First-principles data

Formula	Symmetry	Case	Theory	Result
CsMgAuSe2	Cmme	-	PET-OMat-S (machine-learned potential)	lowest optical phonon at the zone centre (negative if imaginary) 24.87 cm⁻¹
HfTiSe4	P2/m	at 1 GPa	r2SCAN+D3(BJ)	lattice constant a 5.996 Å; lattice constant b 3.635 Å; lattice constant c 6.296 Å; density 6.562 g/cm³; mean distance to the nearest neighbour 2.578 Å; shortest distance from Hf to its first shell of neighbours 2.638 Å